Calculated properties

Formula	Space group	System	Theory	Result	lab value
Ga₃AlP₄	Pmm2	-	DFT-r2SCAN	hole effective mass (harmonic mean over directions) 0.261 m_0	-
Ni₂Al₅	R3̄m	+0.8% biaxial strain in the (0001) plane	EAM (force field)	V/N 14 Å³/atom	-
LaCoO₃ (lanthanum cobalt oxide)	Imma	-3% biaxial strain in the (010) plane	DFT-r2SCAN	magnetization M 0.3 μ_B/atom	LaCoO3 (phase not stated): saturation moment per atom 0.12 μB (10 K, tensile-strained epitaxial film on LSAT(110), magnetization curve)
BaSr₂MgGe₂O₈	P3̄m1	on the lattice of BaSr2MgSi2O8	rigid-ion Morse (force field)	lowest zone-center optical phonon frequency (negative if imaginary) -100.3 cm^-1	-